formula & symmetry & case & method & remark & result \\
\hline
C$_{12}$H$_{24}$INaO$_{6}$ & R$\bar{3}$ & (11$\bar{2}$0) facet, terminated by half a layer of H$_{6}$C$_{2}$, with C beneath, from the bulk band edges & hybrid DFT (HSE06) & - & E$_{vac}$ − E$_{CBM}$ -0.96 eV \\
C$_{20}$H$_{44}$Li$_{2}$N$_{4}$ & P$\bar{1}$ & (100) facet, terminated by H (out of 3 H), with 2 H (out of 3 H) and CH beneath, from the bulk band edges & hybrid DFT (HSE06) & - & E$_{vac}$ − E$_{CBM}$ -0.24 eV \\
Cu1 La3 O2 S3 & Pnma & Cu vacancy defect & DD-RSH-CAM & further charges may be stable & charge-state transition level (0/1-) referenced to the VBM 0.54 eV; charge-state transition level (0/1-) under the CBM 1.62 eV \\
Ni1 Pt8 & I4/mmm & (100) facet, terminated by half a layer of NiPt$_{2}$, with 3 Pt beneath & DFT (r2SCAN) & - & E$_{surf}$ 2.07 J/m² \\
Cu2 Ga2 S1 Se3 & C2 & Cu vacancy defect, in the growth that favours it most & r2SCAN with HSE06 band edges & - & ΔE$_{f}$(q = 0) with the Fermi energy at the VBM 0.44 eV; ΔE$_{f}$(q = -1) with the Fermi energy at the VBM 0.48 eV \\
LiCa7Ge3H3 & Pnma & Ge vacancy, site 4c at 0.39 0.25 0.42 & DD-RSH-CAM & further charges may be stable & charge-state transition level (3+/2+) referenced to the VBM 0.05 eV; charge-state transition level (3+/2+) under the CBM 1.19 eV; charge-state transition level (2+/1+) referenced to the VBM 1.19 eV; charge-state transition level (2+/1+) under the CBM 0.05 eV; charge-state transition level (1+/0) referenced to the VBM 1.23 eV; charge-state transition level (1+/0) under the CBM 0.01 eV \\
Ca1 O11 P4 & P2$_{1}$/c & (010) facet, O-terminated, with O, O, O, P and P beneath, from the bulk band edges & DFT (r2SCAN) & - & ionization potential 9.11 eV \\
Hf2 Mg1 Rh4 Zn1 & R$\bar{3}$m & (0001) facet, Mg-terminated, with Rh beneath and, on the other side, Rh-terminated, with Hf beneath & DFT (r2SCAN) & - & average surface energy 2.24 J/m²; isotropic part of the mean tensile surface stress 1.9 N/m \\